{"compound": "trigonal TiPt2SSe5", "space_group": "P3m1", "method": "rVV10", "mean atomic volume [Å³ per atom]": 21.9}
{"compound": "hexagonal TaNb5N6", "space_group": "P-62m", "method": "rMS-RPBEl", "mean atomic volume [Å³ per atom]": 10.6}
{"compound": "NbMn4In", "space_group": "F-43m", "method": "DFT (PBEsol)", "magnetic moment per atom [Bohr magnetons per atom]": 0.51}
{"compound": "monoclinic LaYRh2", "space_group": "Pm", "method": "r²SCAN+SOC", "mean atomic volume [Å³ per atom]": 22.3}
{"compound": "rhombohedral Ge3SnTe4", "space_group": "R-3m", "method": "r²SCAN+rVV10", "remark": "doubtful: it includes the strain energy of another functional's geometry", "formation energy from the elements [eV/atom]": -0.08}
{"compound": "monoclinic MoRu", "space_group": "P21/m", "method": "HSE06 hybrid DFT", "remark": "doubtful", "average v_F [10⁵ m/s]": 5.263}
{"compound": "monoclinic LiHgBr3", "space_group": "C2/m", "system": "+1% biaxial strain in the (001) plane", "method": "sX-LDA", "computed smallest valence-to-conduction band gap at the same k-point [eV]": 2.717}
{"compound": "Sc2Cu3Zn", "space_group": "P-3m1", "method": "HSE06 hybrid DFT", "density of states within about 0.2 eV of the Fermi energy [states/eV per atom]": 0.519}
{"compound": "hexagonal Ti2P", "space_group": "P-62m", "method": "r2SCAN meta-GGA", "mean atomic volume [Å³ per atom]": 14.7}
{"compound": "rhombohedral MgVI4", "space_group": "R-3m", "method": "r²SCAN+SOC", "maximum site-projected spin moment [μB]": 2.689, "magnitude of the largest atomic orbital magnetic moment [μB]": 0.012}
{"compound": "trigonal AlGa2P3Ge3S3", "space_group": "P31m", "method": "r²SCAN+D3(BJ)", "electron effective mass m* [m₀]": 0.48}
{"compound": "tetragonal ZrO2", "space_group": "P42/nmc", "system": "+2% uniaxial strain along [001]", "method": "r2SCAN meta-GGA", "lattice parameter a [Å]": 3.594, "c lattice constant [Å]": 5.332, "crystal density [g/cc]": 5.941, "average nearest-neighbor distance [Å]": 2.066, "minimum distance from O to its nearest neighbors [Å]": 2.066, "longest O–X distance (X = first-shell neighbor) [Å]": 2.066, "lab value": "unstrained ZrO2 (tetragonal, P42/nmc): a = 5.11 Å (face-centred fluorite-type cell), density 6.1 g/cm³"}